trigonal ordered Ta₀.₅Nb₀.₅S₂ (P3̄m1), (1+1) SL by r2SCAN+D3(BJ) => electronic density of states near the Fermi level (within about 0.4 eV) 0.489 states/eV per atom
orthorhombic intermetallic Ag₂Ga (Cmcm) by GGA-PBEsol => electronic density of states near the Fermi level (within about 0.4 eV) 0.281 states/eV per atom
monoclinic intermetallic WV₂Re₂Al (Pm), (2+2) SL by rMS-RPBEl => electronic density of states near the Fermi level (within about 0.4 eV) 0.574 states/eV per atom
tetragonal intermetallic La₂AgAuIn₆ (P4mm), (1+1) SL by GGA-PBEsol (remark: doubtful: differences from other cells or methods may come from unequal k-meshes, smearings or other settings) => electronic density of states near the Fermi level (within about 0.4 eV) 0.350 states/eV per atom
Cs2NiRhS4 (P2/c), 2 + 2 superlattice by r²SCAN => electronic density of states near the Fermi level (within about 0.4 eV) 0.281 states/eV per atom, spin polarization near E_F 91.48 %, largest single-site spin moment (m_max) 0.951 Bohr magnetons
monoclinic intermetallic Nb₅Ru (C2/m) by SCAN+rVV10 => electronic density of states near the Fermi level (within about 0.4 eV) 0.711 states/eV per atom
IrRhGe2 (P21/c), 2 + 2 superlattice by HISS => electronic density of states near the Fermi level (within about 0.4 eV) 0.363 states/eV per atom
tetragonal strontium rhodium oxide (SrRhO) (P4₂/mmc) by r²SCAN => electronic density of states near the Fermi level (within about 0.4 eV) 0.667 states/eV per atom
SrPt2Ge (R-3m) by AM05 => electronic density of states near the Fermi level (within about 0.4 eV) 0.436 states/eV per atom
MoWPt4 (Pmmm), 1 + 1 superlattice by LDA => electronic density of states near the Fermi level (within about 0.4 eV) 0.561 states/eV per atom
rhombohedral intermetallic PtCu₃ (R3̄m) by r²SCAN => electronic density of states near the Fermi level (within about 0.4 eV) 0.323 states/eV per atom
hexagonal niobium diselenide (P6₃mc) by LDA => electronic density of states near the Fermi level (within about 0.4 eV) 0.545 states/eV per atom